Computed values

BaNa$_2$O$_2$ (P-3m1, No. 164) by r²SCAN -> density 4.25 g/cm³, energy relative to competing phases 4 meV/atom, atomization energy per atom 3.89 eV atom⁻¹
ordered Sn$_{0.025}$Ge$_{0.625}$Si$_{0.35}$(001) (P-4, No. 81) by r²SCAN (remark: may be polar) -> surface energy per unit area 1.4 J m-2